DFT results

Pca2₁ HfO2 with 6.25% Y on cation sites, compensated by vacancies on 1.56% of O sites, clamped to the polar phase's (001) plane at 0% biaxial strain, in its own lowest orientation, one quasi-random Hf30Y2O63 cell
functional: r2SCAN+rVV10
remark: not checked against measurements
theoretical band gap (counting any defect levels): 3.82 eV

Mg on Ga's site with added H near the interface of SiO2 on the polar faces of GaN, 3.5 Å into the GaN from interface 1, the Ga face, (0001), of GaN against SiO2
functional: r2SCAN meta-GGA
remark: one site in one model; not checked against measurements
hydrogen binding energy referenced to the free atom (Fermi energy at the GaN valence-band maximum, positive if favourable): 3.42 eV
BE w.r.t. free H atom (positive = bound, midgap E_F in GaN): 2.24 eV
energy released on binding a free H atom with the Fermi level at the bottom of the GaN conduction band: 1.06 eV

the reaction Rh(acac)(cod)(g) + 19 H2O(g) → Rh(s) + 8 CO2(g) + 5 CO(g) + 57/2 H2(g), acac: acetylacetonate, cod: 1,5-cyclooctadiene
functional: r2SCAN+rVV10//rev-vdW-DF2
remark: this method missed its lab check, putting depositions too far uphill
reaction energy (electronic): 18.79 eV
Gibbs free energy change at 200 °C for gaseous reactants and products each at 1 bar: 0.97 eV
Gibbs free energy change at 300 °C for gaseous reactants and products each at 1 bar: -1.60 eV
Gibbs free energy change at 400 °C for gaseous reactants and products each at 1 bar: -4.25 eV

amorphous indium gallium oxide with an atomic In:Ga ratio of 1:2, O atom (of a hydroxyl; neighbours Ga at 2.10 Å (which has 5 O), In at 2.18 Å (5 O), In at 2.32 Å (6 O); H at 0.976 Å; 0.98 Å from the defect) at interstitial H (charge -1; as a hydroxyl; nearest metals Ga at 2.5 Å, Ga at 2.6 Å, In at 2.6 Å, Ga at 2.8 Å and In at 2.8 Å)
functional: r2SCAN meta-GGA
remark: not checked against measurements; a learned potential made the glass; metals trap two of the electrons, and in HSE06 such forms are almost never as stable as charge +1; includes a lasting rearrangement of the glass; without the cell's charged background, about 0.2 eV higher per unit of positive charge; with the core hole its sign may differ
O 1s binding energy shift without final-state effects, relative to the O average in the defect-free film: 1.14 eV
initial-state O 1s core-level shift (CLS) from the same atom's binding energy in the pristine structure: 1.21 eV

bilayer of GaSe-type Ga2SSe (Se-Ga-Ga-S from the bottom) on ZrS2 midway between AbC AccA and AbC BaaB stacking, sites lettered from the bottom, anions in capitals, strained to a common lattice
functional: optB86b-vdW
remark: not checked against measurements
electrostatic potential offset between vacuum plateaus (top minus bottom): -169.0 mV

(111)-oriented rock-salt MgO/ZnO superlattice, 2 and 1 cation planes in turn, stress-free, space group P-3m1
functional: DFT (PBEsol)
remark: not checked against measurements
softest optical mode frequency at Γ (24 atoms per cell, LO-TO splitting not included): 133 cm⁻¹
highest optical phonon frequency at q = 0 (24-atom cell, no non-analytical correction): 614 cm⁻¹

reaction Al(C2H5)(acac)* → Al(C2H5)* + acac* on Al/Cu-terminated η2-CuAl(001) (axes b < c < a), acac: acetylacetonate
functional: optB88-vdW//rev-vdW-DF2
remark: the same calculation in rev-vdW-DF2 missed its lab check
activation energy (E_a) relative to the adsorbed reactant state: 1.80 eV

Cl diffusion along the (10-12)[1-210] symmetric tilt grain boundary in hcp Ru
functional: RPBE
remark: the same calculation in r2SCAN missed its lab check
activation enthalpy of diffusion in the [1-210] direction, including any defect formation enthalpy: 1.92 eV
activation enthalpy of diffusion in the [10-1-1] direction, including any defect formation enthalpy: 3.22 eV
activation energy in the easiest direction minus the bulk value: -1.90 eV
activation energy in the easiest direction minus the bulk value, plus the segregation energy: -2.81 eV

individual Ru adatom on Pt(111) at +3% (tensile) in-plane biaxial strain
functional: DFT (PBEsol)
nearest Pt neighbor distance in the transition-state geometry of the most favorable hop: 2.37 Å
Δz from the clean surface's topmost atom, at the saddle point of the hop with the lowest activation energy: 1.62 Å
QTAIM (Bader) charge at the saddle point of the lowest-barrier hop: 0.41 e
size of the adatom's Hirshfeld spin moment at the activated state of the easiest hop: 2.18 μ_B

Nb on W's site beside P on Se's site in free-standing monolayer 2H-WSe2
functional: HSE06 hybrid DFT
remark: depends on the cell's size; such values missed their lab check
acceptor ionization energy (0/−1): 0.55 eV
(0/−1) CTL below the CBM: 1.53 eV
(0/-1) charge transition level relative to the vacuum level: -4.93 eV

La/Na co-substituted Sr4Ti3O10 (Ruddlesden-Popper phase, 1 La and 1 Na replacing Sr in 2 f.u.), lowest arrangement found, stress-free, space group P1, the ideal Ruddlesden-Popper cell's axes a ≤ b
functional: PBEsol on r2SCAN+rVV10 geometries
remark: not checked against measurements; the Ruddlesden-Popper cell can't hold tilts that may lower it
mean Z*_aa(La): 4.31 e
average Z*_bb(La): 4.07 e
site-averaged BEC of La along c: 3.73 e
mean Z*_aa(Ti): 6.87 e
average Z*_bb(Ti): 6.85 e
site-averaged BEC of Ti along c: 5.68 e

β-Ga2O3 (space group C2/m), Ca on Ga's site next to Ti on Ga's site, charge +1, spin 1/2, on the Ga site with 6 O at a mean 2.00 Å and the Ga site with 6 O at a mean 2.00 Å, about C1 symmetry, nucleus: Ti with 6 O at 1.81 to 2.11 Å, part of the defect, 5.12 Å from the atom with the most spin
functional: r2SCAN on HSE06 geometries
Voronoi spin population of the atom: 0.000 electrons